Formula, Space group, System, Method, Remark, Result
Pb15NiS32, C2, "(22-1) surface, treated as non-magnetic", DFT (r2SCAN), may be polar, surface energy per unit area 0.3 J/m2
Mg5Pd2Pt4Tl, P4/mmm, -, DFT-PBEsol, -, calculated band gap 0.0 eV
BeV2O6, C2/c, -, r2SCAN+U, -, gravimetric capacity when filled with Li 125 mAh/g
CdZn2Sn3N6, P21, -, hybrid DFT (HSE06), -, calculated E_g^dir 1.01 eV; calculated band gap including spin-orbit coupling 1.01 eV
Ga5O6N, P63mc, H in an interstitial position (H_{i}), the study of a defect in HSE06 (with r2SCAN+rVV10's lattice and size correction), -, "HSE06 defect formation energy of interstitial hydrogen in the +1 charge state (Fermi level at the VBM, H2 gas reservoir) -2.48 eV"
PrNb3O9, Pna21, -, hybrid DFT (HSE06), 4f levels left out, calculated E_g^dir 3.66 eV
K3Si2C12, P-3m1, -, DFT (r2SCAN), -, crystal density 2.09 g/cm^3; decomposition energy ΔE_d (compound minus competing phases) 76 meV atom⁻¹; crystal binding energy relative to isolated atoms 6.10 eV per atom; density of states at the Fermi energy 0.26 per eV per atom
MgPH, C2, -, DFT (r2SCAN), -, net spin moment 0.0 μ_B/atom